Within r²SCAN on HSE06 geometries, Pb on Hf's site in monoclinic HfO2 (P21/c) (charge +1, spin 1/2, about C1 symmetry, nucleus: Hf with 7 O at 2.04 to 2.21 Å, 2.14 Å from the atom with the most spin) (remark: the isotropic part lacks core polarization) is found to have an isotropic ¹⁷⁷Hf hyperfine coupling a of -16.5 MHz and an axial ¹⁷⁷Hf hyperfine coupling b (A∥ = a + 2b) of -0.58 MHz.